DFT results

[LDA] tetragonal Sr2TiRuO6 in P4/mmm, No. 123, [100], [001] shear strain component = +1.5%: electronic DOS in a window of about ±0.2 eV centered on the Fermi energy = 0.389 states/eV per atom, largest atomic spin magnetic moment = 0.001 μ_B
[PBE] L12 AuCu3: electronic DOS in a window of about ±0.2 eV centered on the Fermi energy = 0.296 states/eV per atom, Voigt–Reuss–Hill shear modulus = 46.09 GPa, Young's modulus E in the Hill approximation = 124.7 GPa, elastic stiffness constant C11 = 177.5 GPa, elastic stiffness constant C12 = 122.5 GPa, elastic stiffness constant C44 = 65.08 GPa; vs measured: C11 = 190.7 GPa (fcc, single crystal, ordered), C12 = 138.3 GPa (single crystal), C44 = 66.3 GPa (fcc, single crystal, ordered); AuCu3 (fcc, Fm-3m): Young's modulus = 114.74 GPa (polycrystal)
[r2SCAN] NiAl3 in R-3m: electronic DOS in a window of about ±0.2 eV centered on the Fermi energy = 0.262 states/eV per atom, Fermi-surface average of vF = 7.534 10⁵ m/s
[PBE] tetragonal LaTiO2S in P4/mmm, No. 123, 4 GPa: electronic DOS in a window of about ±0.2 eV centered on the Fermi energy = 0.380 states/eV per atom
[PBEsol] B2NSb in R3m: electronic DOS in a window of about ±0.2 eV centered on the Fermi energy = 0.202 states/eV per atom, Fermi-surface average of vF = 4.734 10⁵ m/s
[r2SCAN] hexagonal dicalcium stannide (Ca2Sn) in P63/mmc, No. 194: electronic DOS in a window of about ±0.2 eV centered on the Fermi energy = 0.095 states/eV per atom
[LDA] WC-type molybdenum phosphide, ε_biax = -2.25% in the (0001) plane, all other strains zero: electronic DOS in a window of about ±0.2 eV centered on the Fermi energy = 0.336 states/eV per atom, Fermi-surface average of vF = 7.001 10⁵ m/s, strain energy = 24.37 meV/atom, mean in-plane stress σ∥ (positive = tensile) = -12.93 GPa
[r2SCAN] hexagonal FeCo2 in P-6m2, No. 187: electronic DOS in a window of about ±0.2 eV centered on the Fermi energy = 1.009 states/eV per atom, DOS spin polarization near EF = -75.24 %, largest atomic spin magnetic moment = 2.622 μ_B
[r²SCAN+rVV10] trigonal Hf2TiC2N in P3m1, No. 156, same cell size and shape as Hf2ZrC2N: electronic DOS in a window of about ±0.2 eV centered on the Fermi energy = 0.213 states/eV per atom
[PBE] rhombohedral AgAl in R-3m, No. 166, uniaxial ε_[0001] = +2.4%, ε⊥ = 0: electronic DOS in a window of about ±0.2 eV centered on the Fermi energy = 0.338 states/eV per atom, Fermi-surface average of vF = 10.25 10⁵ m/s, strain energy = 5.203 meV/atom, uniaxial stress (tension positive) = 3.849 GPa
[PBE] hexagonal AgBaBi in P-6m2, No. 187 (remark: doubtful): electronic DOS in a window of about ±0.2 eV centered on the Fermi energy = 0.102 states/eV per atom
[PBE] InGaSTe2, sheet: electronic DOS in a window of about ±0.2 eV centered on the Fermi energy = 0.356 states/eV per atom